Calculated properties

r²SCAN predicts that rhombohedral Ta2NbWC3(11-20) (R3m, #160) (7.7 Å thick) has a vacuum work function of 3.97 eV. r²SCAN gives tetragonal RuRh2NiAl4(110) (P4mm, #99) (6.3 Å thick) a vacuum work function of 4.82 eV. WC predicts that tetragonal BaMgCuAs2(100) (I-4m2, #119) (6.3 Å thick) has a vacuum work function of 2.82 eV. GGA-PBEsol predicts that monoclinic CaMg3Zn(001) (P21/m, #11) (7.8 Å thick) has a vacuum work function of 3.16 eV.